{"formula": "polar orthorhombic ZrO2 with both Si substitution (3.12% of cation sites) and uncompensated O-site vacancies (1.56% of O sites)", "case": "0 GPa, Zr31SiO63 quasirandom supercell, single configuration", "xc": "GGA-PBEsol", "remark": "not checked against measurements", "mean static dielectric constant at fixed strain": 26.7, "one third of the trace of the optical dielectric tensor": 5.89, "κ along the long axis a (static, fixed strain)": 22.8, "static dielectric constant along b at fixed strain": 29.2, "static dielectric constant along the polar c axis at fixed strain": 28.2}
{"formula": "c-BN", "case": "Fe on the B site, [defect] = 1×10²⁰ cm⁻³, q = +1, ignoring scattering from mobile carriers", "xc": "PBEsol (partly with r2SCAN force constants) + T-matrix and Boltzmann transport", "remark": "the same calculation in r2SCAN missed its lab check on dopants that give free carriers; from a small supercell, whose images affect the defect strongly", "average phonon-defect scattering rate at 3 THz due to the mass difference only [ns⁻¹]": 0.36, "average phonon-defect scattering rate at 4 THz due to the mass difference only [ns⁻¹]": 1.4, "average phonon-defect scattering rate at 6 THz due to the mass difference only [ns⁻¹]": 13, "average phonon-defect scattering rate at 8 THz due to the mass difference only [ns⁻¹]": 130, "average phonon-defect scattering rate at 12 THz due to the mass difference only [ns⁻¹]": 140, "average phonon-defect scattering rate at 16 THz due to the mass difference only [ns⁻¹]": 71}
{"formula": "ferroelectric orthorhombic HfO2", "case": "N on the O site adjacent to an interstitial H atom, charge 0, at a 3-fold site of O, C1 symmetry, local vibrational mode: the highest of 3, mainly a stretch of N-H", "xc": "HSE06 at r2SCAN's lattice", "harm. freq. [cm^-1]": 3464}
{"formula": "elementary step CCHCHC(O)CHC* + * → CHCHC* + CCHCO* on Rh(111)", "xc": "harmonic transition-state theory on r2SCAN+rVV10//rev-vdW-DF2", "remark": "the same calculation in rev-vdW-DF2 missed its lab check on barriers; the slab's lower magnetic state isn't used", "log10(kf/s⁻¹) at 200 °C": 3.4, "log10(kf/s⁻¹) at 300 °C": 5.2, "log10(kf/s⁻¹) at 400 °C": 6.5, "log10 of the reverse rate constant in s⁻¹ at 300 °C, per site at unit coverages": 4.8}
{"formula": "amorphous gallium zinc oxide with an atomic Ga:Zn ratio of 5:1", "case": "Zn atom (bonded to 4 O; to 5 O without the defect; 3.80 Å from the defect) at an O vacancy holding one H (charge +1; as H on metal; the missing O was bonded to 3 Ga; nearest metals Ga at 1.8 Å, Ga at 2.0 Å, Ga at 2.0 Å, Zn at 3.2 Å and Ga at 3.4 Å)", "xc": "r²SCAN", "remark": "such values missed their lab check; a learned potential made the glass; includes a lasting rearrangement of the glass", "C_Q (e²qQ/h) of ⁶⁷Zn [MHz]": 23.8, "quadrupolar asymmetry": 0.84}
{"formula": "the gas-phase ion-pair formation e⁻ + WF6(NHMe2) → WF6⁻ + HNMe2⁺ + e⁻", "xc": "B2GP-PLYP-D3(BJ)//ωB97X-D3(BJ)", "remark": "not checked against measurements", "thermodynamic threshold energy at 0 K [eV]": 5.84}
{"formula": "gas-phase ligand exchange between MoCl5 and AlH3 to form MoHCl4 and AlH2Cl", "xc": "ωB97M-V//ωB97X-D3(BJ)", "remark": "not checked against measurements", "molar reaction enthalpy ΔrH at T = 298 K [kJ/mol]": -117.3, "Gibbs free energy of reaction at 100 °C and 1 bar [kJ/mol]": -127.3, "Gibbs free energy of reaction at 200 °C and 1 bar [kJ/mol]": -129.7, "Gibbs free energy of reaction at 300 °C and 1 bar [kJ/mol]": -132.0, "Gibbs free energy of reaction at 400 °C and 1 bar [kJ/mol]": -134.2}
{"formula": "non-polar orthorhombic HfO2 (space group Pbcn) doped with 3.12 cat.% Mg and charge-balanced by oxygen vacancies on 1.56% of oxygen sites", "case": "εxx = εyy = -1% referred to the polar phase's (001) plane, this phase's own lowest-energy orientation, one SQS realization, Hf31MgO63", "xc": "r2SCAN+rVV10", "Bader charge of Mg (average) [e]": 1.76, "Bader charge of Hf (average) [e]": 2.73, "Bader charge of O (average) [e]": -1.37}
{"formula": "free-standing (111) slab of polar orthorhombic (Pca21) Hf0.5Zr0.5O2 with 5 cation layers", "case": "polar axis along c, alternating Hf and Zr planes, 1 NH3 adsorbed per 45 Å² surface cell on each side", "xc": "r2SCAN+rVV10", "remark": "not checked against measurements", "effective coordination number CN_eff for cation plane 1, starting from the surface with positive polarization charge": 5.8, "effective coordination number CN_eff for cation plane 2, starting from the surface with positive polarization charge": 6.7, "effective coordination number CN_eff for cation plane 3, starting from the surface with positive polarization charge": 6.6, "effective coordination number CN_eff for cation plane 4, starting from the surface with positive polarization charge": 6.6, "effective coordination number CN_eff for cation plane 5, starting from the surface with positive polarization charge": 6.0}
{"formula": "amorphous SiO2 with 4.1 OH per nm²", "case": "HfCl4 adsorbed on a full inhibitor layer of HCOOH (bound by HCOOH + OH* → CHO2* + H2O; 4.1 per nm²), 1.45 nm² cell, gas at 10 Pa", "xc": "transition-state theory on HSE06-D3(BJ)//r2SCAN+rVV10", "remark": "not checked against measurements; one patch of a glass that a learned potential made; the slab has a lower form; with estimated vibrations", "log10 of the equilibrium site occupancy (fraction of sites) by the intact molecule at 250 °C, neglecting reactions": -1.4}
{"formula": "pristine TiN(100)", "case": "reaction [C5HF6O2]* + MoO2Cl2 → Cl* + [C5HF6O2]MoO2Cl* at a full inhibitor layer of hexafluoroacetylacetone (enol) (bound by Hhfac → C5HO2F6* + ½ H2; 2.8 per nm²), 1.78 nm² slab cell, gas phase at 10 Pa", "xc": "transition-state theory on optB88-vdW//r2SCAN+rVV10", "remark": "not checked against measurements; its electronic state is in doubt; other bonds change too; the product can fall back, so it assumes a further step that takes 1 s; with estimated vibrations", "log₁₀ of the net reaction rate per surface site (s⁻¹) at 250 °C, side reactions ignored": -22.6, "log₁₀ of the net reaction rate per surface site (s⁻¹) at 400 °C, side reactions ignored": -18.5, "log₁₀ of the net reaction rate per surface site (s⁻¹) at 550 °C, side reactions ignored": -17.6}
{"formula": "gas-phase reaction Zn(NEtMe)2 → Zn(NHMe)(NEtMe) + C2H4", "xc": "transition-state theory on ωB97M(2)//PBE0-D3(BJ)", "remark": "not checked against measurements", "log10 k∞ (s⁻¹) at 200 °C": -16.4, "log10 k∞ (s⁻¹) at 300 °C": -11.1, "log10 k∞ (s⁻¹) at 400 °C": -7.4}
{"formula": "the reaction CH2NCH2* → CH2NCH* + H* on Mo/Si-terminated tetragonal MoSi2(110)", "xc": "rev-vdW-DF2", "remark": "this method missed its lab check", "Ea from the adsorbed reactant [eV]": 0.56}
{"formula": "amorphous indium gallium zinc oxide with an atomic ratio of In:Ga:Zn = 2:1:2", "case": "O atom (bonded to 3 In and 1 Zn; 3.47 Å from the defect) at an O vacancy holding one H (charge -1; as H on metal; the missing O was bonded to 1 In, 1 Ga and 2 Zn; nearest metals Ga at 1.5 Å, In at 1.9 Å, Zn at 2.2 Å, In at 3.0 Å and In at 3.6 Å)", "xc": "HSE06 on r2SCAN geometries", "remark": "such values missed their lab check; a learned potential made the glass; metals trap two of the electrons, and in HSE06 such forms are almost never as stable as charge +1", "¹⁷O quadrupolar coupling constant C_Q [MHz]": -2.19}
{"formula": "intermediate in the aqueous cleavage of the Si-O bond of Si(CH3)3-OSiH3 (a cluster model of a low-k organosilicate) by HO2⁻ (keeping its O-O bond)", "case": "3 further explicit waters, etchant at 1 mol/L, associative path; at this point: adduct", "xc": "B3LYP-D4/C-PCM", "silicon–oxygen separation along the bond to the leaving group [angstrom]": 1.881}
{"formula": "wurtzite AlN", "case": "Al vacancy adjacent to an interstitial H atom, charge 0, Cs symmetry, local vibrational mode: the highest of 3, mainly a stretch of N-H", "xc": "HSE06 at r2SCAN's lattice", "remark": "the ground state's spin is unsure", "harm. freq. [cm^-1]": 3364}
{"formula": "amorphous TiO2 film surface with an areal OH density of 4.1/nm²", "case": "reaction O-H* + HfCl4 → O-HfCl3* + HCl, 1.46 nm² slab cell, gas phase at 10 Pa", "xc": "transition-state theory on HSE06-D3(BJ)//r2SCAN+rVV10", "remark": "r2SCAN+rVV10 missed its lab check on sticking probabilities; one patch of a glass that a learned potential made; with estimated vibrations", "log₁₀ of the net reaction rate per surface site (s⁻¹) at 150 °C, side reactions ignored": 4.1, "log₁₀ of the net reaction rate per surface site (s⁻¹) at 250 °C, side reactions ignored": 4.1, "log₁₀ of the net reaction rate per surface site (s⁻¹) at 350 °C, side reactions ignored": 4.1, "log₁₀ of the net reaction rate per surface site (s⁻¹) at 450 °C, side reactions ignored": 4.0}
{"formula": "hcp Ru(0001) / AlAu2-terminated P21/m AuAl(101) junction", "case": "lower crystal first, 10:2 ratio of surface cells, max. strain 2.7%, 8° between close-packed directions of adjacent crystals", "xc": "r²SCAN", "remark": "an idealized interface", "interlayer separation at the Ru/AuAl interface, Ru underneath [angstrom]": 2.34, "shortest Ru-Al distance between the lower Ru and the upper AuAl [angstrom]": 2.53, "shortest Ru-Au distance between the lower Ru and the upper AuAl [angstrom]": 2.69}
{"formula": "interstitial carbon at the coincidence boundary between NiAl(110) and the O-terminated (0001) surface of α-quartz SiO2", "case": "1.74 nm² of interface per solute atom, surface cell ratio 15:8, relative rotation 30°, residual SiO2 strain 2.9% / 0.8%", "xc": "GGA-PBEsol", "remark": "not checked against measurements; an idealized interface, with no sites tried inside the SiO2; the partner has distorted", "ground-state-site segregation energy from an interstitial site in bulk NiAl (negative if energetically favourable) [eV]": -2.18}
{"formula": "LaCl3(10-10) surface", "case": "reaction La* + 3 Cl* + 2 CO(g) → La vacancy + LaCl3(CO)2(g) at a top La atom (originally bonded to 8 Cl), in-plane supercell area: 1.96 nm2", "xc": "HSE06-D3(BJ)//r2SCAN+rVV10", "remark": "not checked against measurements", "overall reaction energy per atom removed [eV]": 4.18}
{"formula": "RuO4 adsorbed at the bare (111) facet of Cu2O", "case": "non-dissociative adsorption, θ = 0.81 nm⁻²", "xc": "r2SCAN+rVV10", "remark": "partly dissociated, with a bond stretched by over 18%; a bond of the surface opens", "surface deformation energy [eV]": 4.09, "adsorbate deformation energy [eV]": 4.66, "ΔE_int of the deformed adsorbate and slab [eV]": -11.30, "nonlocal dispersion contribution to the adsorption energy [eV]": -0.51, "change in zero-point energy upon adsorption [eV]": 0.00, "maximum adsorbate vibrational wavenumber (harmonic approximation) [cm^-1]": 699}
{"formula": "Ag at the Cu/α-Al2O3 coincidence phase boundary, (111) plane of Cu against the Al-terminated (0001) plane of α-Al2O3", "case": "substitutional at the most loosely packed Cu site, 0.72 nm² per solute, 13:4 supercell matching, rotation 13.9°, in-plane strain in Al2O3 of -4.2% and -4.2%", "xc": "r²SCAN", "remark": "not checked against measurements; an idealized interface, with no sites tried inside the Al2O3; the cell's two interfaces act on each other across the thin layer", "E_seg relative to a substitutional site in bulk Cu (negative if bound) [eV]": -0.66}
{"formula": "clean NiSi(010) surface (indexed in Pnma with b as the shortest axis)", "case": "C atom (bonded to 3 H and Si; one of 3 alike) of intact adsorbed SiMe3(NMe2), surface coverage 0.89 nm⁻²", "xc": "r2SCAN ΔSCF on r2SCAN+rVV10 geometries", "remark": "not checked against measurements; the thin slab distorts; the surface is metastable, as it has a lower form", "C 1s binding energy plus the adsorbate-free surface's work function, minus the 1s binding energy of C bonded to 3 H and one Si in gas-phase Me3SiNMe2 [eV]": -0.40, "C 1s core-electron binding-energy shift excluding final-state screening, relative to C coordinated by 3 H and Si in gas-phase SiMe₃(NMe₂), once the work function of the surface without adsorbates is added [eV]": 1.82, "C 1s final-state shift relative to C bonded to 3 H and Si in gas-phase DMATMS (vacuum-referenced by adding the adsorbate-free surface's work function) [eV]": -2.22}
{"formula": "pristine GaAs(110) surface", "case": "reaction SiMe3(NMe2) → SiMe3* + NMe2* (dissociative adsorption), 1.35 nm² simulation cell", "xc": "r2SCAN+rVV10", "remark": "this method missed its lab check on barriers", "activation energy with respect to the adsorbed reactant [eV]": 1.34, "ΔETS with reactants at infinite separation as reference [eV]": 0.28, "activation energy for the back reaction [eV]": 0.86, "Ea,overall (largest energy increase from any state to a later one) [eV]": 1.34}